Calculated properties

Ce2Ni2Al3Si5 [Cm]
functional: PET-OMat-S (machine-learned potential)
cell volume per atom: 16.5 Å³ per atom

Sc5Ru4Rh(110) surface [P4/mmm], t_film = 4.5 Å
functional: optB88-vdW
remark: doubtful: it includes the strain energy of another functional's geometry
surface energy γ: 1.98 J/m²

LaScO3(001) surface [P21/m], t_film = 6.4 Å
functional: HISS+SOC
electron affinity χ: 1.43 eV

Sc3Pd12Sn [P4/mmm], neutral Pd vacancy (site 5 of 5), periodic cell with 32 atoms
functional: TM
density of states N(E) averaged over approximately E_F ± 0.4 eV: 0.581 states/eV per atom